Computed values

NaMg2NpO6 in R3 / DFT (r2SCAN) / energy of formation -2.66 eV per atom
Nb2TaB6 in #191 / DFT (r2SCAN) / states at the Fermi level per eV per atom of its element (Ta 5d) 0.55 / states at the Fermi level per eV per atom of its element (Nb 4d) 0.75 / states at the Fermi level per eV per atom of its element (B 2p) 0.11
Al3Mn2Si2 in #8 / DFT (r2SCAN) / volume 13.2 Å³ per atom
Ga3Zn4Ag in #12 / DFT (r2SCAN) / states at the Fermi level 0.26 per eV per atom